Simulation summary

La-Fe-Al compound LaFe₉Al₄ (space group I4/mcm) / r2SCAN meta-GGA / formation enthalpy -0.18 eV per atom
Ba3 O1 Sb4 (space group P2₁/c) / r²SCAN+rVV10 / conduction-band effective mass 0.68 mₑ
Ca-Ir compound Ca₂Ir (space group I4/mcm) / r2SCAN meta-GGA / volume-specific absorption cross-section σ_abs/V of a small sphere in H₂O (400–700 nm) 21 μm²/μm³ / volume-specific absorption cross-section σ_abs/V of a small sphere in H₂O (700–1350 nm) 9.5 μm²/μm³
RbK(NO3)2 (space group C2/c) / r2SCAN meta-GGA / electric field gradient V_zz at Rb -1.64 ×10²¹ V/m² / η_Q(Rb) 0.30 / Rb quadrupolar coupling constant C_Q (absolute value) 5.30 MHz / highest NQR transition frequency for Rb 2.69 MHz / electric field gradient V_zz at K -0.50 ×10²¹ V/m² / η_Q(K) 0.97
V3Al (space group P4/mmm) / r2SCAN meta-GGA / formation enthalpy -0.21 eV per atom
AgAl3(BO3)4 (space group R32) / r2SCAN meta-GGA / on-site magnetic moment m_Ag 0.55 μB
copper manganese hafnium selenide CuMnHfSe₄ (space group Imma) / r2SCAN meta-GGA / centre of gravity of the occupied Se 4p states with respect to the Fermi energy -3.26 eV
Mg-Pd-Au compound MgPd₃Au₂ (space group P6̄2m) / r2SCAN meta-GGA / nearest-neighbour Pd–Au distance 2.81 Å / nearest-neighbour Mg–Pd distance 2.83 Å